Calculated properties

[DFT-HSE06] bixbyite In2O3, F_O–F_i pair, charge +1, spin 1/2, about C1 symmetry, nucleus: In with 6 O at 2.11 to 2.21 Å, 4.52 Å from the atom with the most spin (remark: the isotropic part lacks core polarization): isotropic ¹¹⁵In hyperfine coupling a = -192 MHz, axial ¹¹⁵In hyperfine coupling b (A∥ = a + 2b) = 5.89 MHz
[DFT-HSE06] InGaZnO4 in P2/m, Hf_In–O_i pair, Ga and Zn ordered in rows, charge +2, spin 1/2, on the In site with 6 O at a mean 2.19 Å, about Cs symmetry, nucleus: In with 6 O at 2.09 to 2.27 Å, 2.98 Å from the atom with the most spin, mean of 2 alike (remark: the isotropic part lacks core polarization): isotropic ¹¹⁵In hyperfine coupling a = -42.5 MHz, axial ¹¹⁵In hyperfine coupling b (A∥ = a + 2b) = 6.87 MHz